formula & space group & system & theory & remark & highest optical phonon frequency at Γ [cm-1] \\
\hline
rhombohedral ordered Sn$_{0.5}$Ge$_{0.5}$Se$_{0.5}$Te$_{0.5}$ & R3m & P = 0.5 GPa & PBEsol & without LO-TO splitting & 165 \\
CrVO4-type thallic phosphate & - & - & r²SCAN & without LO-TO splitting & 1078 \\
tetragonal Mg$_2$ScNi$_3$ & P4/mmm & - & SG4 & without LO-TO splitting & 328 \\
monoclinic OsRuAs$_4$ & P2/m & - & PBEsol & without LO-TO splitting & 315 \\
HfGeO4 & P21212 & - & PBEsol & without LO-TO splitting & 761 \\
orthorhombic Cs$_2$PdH$_3$Cl & Amm2 & - & r²SCAN & without LO-TO splitting & 2028 \\
tetragonal ScPdCuGe$_2$ & I$\bar{4}$m2 & -2.4% (001) biaxial strain & PBEsol & without LO-TO splitting & 309 \\
trigonal ordered Mg$_{0.25}$Zn$_{0.75}$Se$_{0.5}$Te$_{0.5}$ & P3m1 & -1.2% (0001) biaxial strain & SevenNet-0 (machine-learned potential) & without LO-TO splitting & 286 \\
Ag2HgGeTe4 & I-42m & - & PBEsol & without LO-TO splitting & 215 \\
trigonal ordered Ga$_{0.25}$Al$_{0.75}$As$_{0.75}$Sb$_{0.25}$ & P3m1 & +2.4% (0001) biaxial strain & GFN1-xTB (tight binding) & without LO-TO splitting & 377 \\
tetragonal tungsten tetrachloride oxide & I4 & +0.5% (001) biaxial strain & r²SCAN+rVV10 & without LO-TO splitting & 819 \\
monoclinic Ti$_2$VGeSi$_5$ & C2 & - & PBEsol & without LO-TO splitting & 393 \\